Simulation summary

Y5Sn3 [No. 193] was studied in PBE, where its calculated density equals 5.79 g/cm³, its formation energy ΔE_cp relative to the most competing phases equals -97 meV per atom, its cohesive energy equals 4.58 eV per atom and its N(E_F) equals 0.59 per eV per atom.